- TaMo6 (R-3m, rhombohedral), biaxially strained by +2% in the (0001) plane: MACE-MPA-0 (machine-learned potential) wavenumber of the lowest-lying optical phonon at the Brillouin zone centre (negative if imaginary) 144.9 cm^-1
- AgAlO2 (P63/mmc, hexagonal), biaxially strained by +1% in the (0001) plane: PBEsol wavenumber of the lowest-lying optical phonon at the Brillouin zone centre (negative if imaginary) 48.57 cm^-1, κl,avg (300 K) 37.06 W/(m·K), lattice thermal conductivity perpendicular to the c axis at 300 K 37.91 W/(m·K), c-axis lattice thermal conductivity at 300 K 35.35 W/(m·K), isotopically pure lattice thermal conductivity κ_pure at 300 K, averaged over x, y and z 37.49 W/(m·K)
- LiVS3 (Cm, monoclinic): r2SCAN+D3(BJ)-ATM wavenumber of the lowest-lying optical phonon at the Brillouin zone centre (negative if imaginary) 111.2 cm^-1, average high-frequency dielectric constant 6.108, polarization-averaged long-wavelength refractive index 2.471
- Ba3Al2 (P-3m1): PET-OMAD-S (machine-learned potential) wavenumber of the lowest-lying optical phonon at the Brillouin zone centre (negative if imaginary) 52.32 cm^-1
- wurtzite MgTe (P63mc, hexagonal): r2SCAN wavenumber of the lowest-lying optical phonon at the Brillouin zone centre (negative if imaginary) 41.86 cm^-1, κl,avg (300 K) 16.17 W/(m·K), lattice thermal conductivity perpendicular to the c axis at 300 K 15.12 W/(m·K), isotopically pure lattice thermal conductivity κ_pure at 300 K, averaged over x, y and z 17.10 W/(m·K)
- GeSn6C (P3m1, trigonal), biaxially strained by -1.2% in the (0001) plane: r2SCAN wavenumber of the lowest-lying optical phonon at the Brillouin zone centre (negative if imaginary) 29.42 cm^-1
- Hf2ZrIr6Pt3 (C2/m, monoclinic), biaxially strained by +1.5% in the (001) plane, cell otherwise fixed: r2SCAN wavenumber of the lowest-lying optical phonon at the Brillouin zone centre (negative if imaginary) 83.65 cm^-1
- YAgSeS (P3m1, trigonal), biaxially strained by +1% in the (0001) plane, cell otherwise fixed: r2SCAN wavenumber of the lowest-lying optical phonon at the Brillouin zone centre (negative if imaginary) 14.27 cm^-1, average high-frequency dielectric constant 6.546, polarization-averaged long-wavelength refractive index 2.558, ne − no -0.028
- RuCu4Al5 (P4/m, tetragonal): PBEsol wavenumber of the lowest-lying optical phonon at the Brillouin zone centre (negative if imaginary) 100.2 cm^-1, 300 K lattice-scattering resistivity in the basal plane 13.21 μΩ cm, c-axis electron-phonon resistivity at 300 K 11.95 μΩ cm, electron-phonon coupling parameter 0.228, electronic mean free path at T = 300 K 17.48 nm
- SnCSi (Imm2, orthorhombic), biaxially strained by +1.2% in the (001) plane: PBEsol wavenumber of the lowest-lying optical phonon at the Brillouin zone centre (negative if imaginary) 85.40 cm^-1
- Ta3Cu2 (I4/mmm, tetragonal), P = 4 GPa: MACE-MPA-0 (machine-learned potential) wavenumber of the lowest-lying optical phonon at the Brillouin zone centre (negative if imaginary) 83.75 cm^-1
- In3GaSe2S2 (R3m), at 6 GPa: HSE06+D3(BJ) wavenumber of the lowest-lying optical phonon at the Brillouin zone centre (negative if imaginary) 38.30 cm^-1
- MoGaSb (I4mm, tetragonal): PBEsol wavenumber of the lowest-lying optical phonon at the Brillouin zone centre (negative if imaginary) 168.4 cm^-1
- In3GaP2Sb2 (C2, monoclinic), biaxially strained by +1% in the (100) plane: MACE-MPA-0 (machine-learned potential) wavenumber of the lowest-lying optical phonon at the Brillouin zone centre (negative if imaginary) 53.73 cm^-1
- MgLa2Y (P4mm, tetragonal), biaxially strained by -0.8% in the (001) plane: HSE06 wavenumber of the lowest-lying optical phonon at the Brillouin zone centre (negative if imaginary) 64.88 cm^-1
- Ni2PbO4 (Fd-3m, cubic): PBEsol (remark: doubtful) wavenumber of the lowest-lying optical phonon at the Brillouin zone centre (negative if imaginary) -97.92 cm^-1
- gray antimony (Sb), biaxially strained by -3% in the (10-10) plane: PET-OMAD-S (machine-learned potential) wavenumber of the lowest-lying optical phonon at the Brillouin zone centre (negative if imaginary) 46.59 cm^-1
- Cu7Si (Fm-3m, cubic), +1% [110] uniaxial strain, lateral dimensions fixed: r2SCAN wavenumber of the lowest-lying optical phonon at the Brillouin zone centre (negative if imaginary) 82.72 cm^-1
- CdPb2Se3 (P-3m1, trigonal): SevenNet-l3i5 (machine-learned potential) wavenumber of the lowest-lying optical phonon at the Brillouin zone centre (negative if imaginary) 37.60 cm^-1
- Sn2CuIn (P4/mmm): HSE06 wavenumber of the lowest-lying optical phonon at the Brillouin zone centre (negative if imaginary) -43.36 cm^-1
- Hf2WN3 (Immm): r2SCAN wavenumber of the lowest-lying optical phonon at the Brillouin zone centre (negative if imaginary) -115.8 cm^-1
- Cs2Rb2OIBr (I4mm, tetragonal): r2SCAN wavenumber of the lowest-lying optical phonon at the Brillouin zone centre (negative if imaginary) 30.87 cm^-1, average high-frequency dielectric constant 2.731, polarization-averaged long-wavelength refractive index 1.653
- K2MgCdAs2 (P-4m2, tetragonal): BEEF-vdW wavenumber of the lowest-lying optical phonon at the Brillouin zone centre (negative if imaginary) 78.89 cm^-1
- chalcopyrite LiGaSe2: r2SCAN wavenumber of the lowest-lying optical phonon at the Brillouin zone centre (negative if imaginary) 76.12 cm^-1
- AuGeAs2 (C2/m, monoclinic), biaxially strained by -0.75% in the (010) plane: HSE06 wavenumber of the lowest-lying optical phonon at the Brillouin zone centre (negative if imaginary) 11.16 cm^-1
- Ta3N5 (Cmcm, orthorhombic), biaxially strained by +1.5% in the (010) plane: r2SCAN wavenumber of the lowest-lying optical phonon at the Brillouin zone centre (negative if imaginary) 82.20 cm^-1, κl,avg (300 K) 10.29 W/(m·K), isotopically pure lattice thermal conductivity κ_pure at 300 K, averaged over x, y and z 10.29 W/(m·K)
- CaZnSe2 (R-3m): r2SCAN wavenumber of the lowest-lying optical phonon at the Brillouin zone centre (negative if imaginary) 61.90 cm^-1
- Mg3Nb2 (R-3m, rhombohedral): r2SCAN wavenumber of the lowest-lying optical phonon at the Brillouin zone centre (negative if imaginary) -75.95 cm^-1
- SrLaIr4 (F-43m, cubic): PET-OMat-S (machine-learned potential) wavenumber of the lowest-lying optical phonon at the Brillouin zone centre (negative if imaginary) 44.46 cm^-1
- La2Rh4CoNiB2 (I4/mmm, tetragonal): PBEsol wavenumber of the lowest-lying optical phonon at the Brillouin zone centre (negative if imaginary) 63.29 cm^-1
- HfTiSi2S8 (I-4m2, tetragonal), -2.25% axial strain in the [100] direction: r2SCAN wavenumber of the lowest-lying optical phonon at the Brillouin zone centre (negative if imaginary) -57.06 cm^-1, average high-frequency dielectric constant 9.644, polarization-averaged long-wavelength refractive index 3.106
- Heusler HfCo2Ga, -1% axial strain in the [111] direction: r2SCAN wavenumber of the lowest-lying optical phonon at the Brillouin zone centre (negative if imaginary) 189.8 cm^-1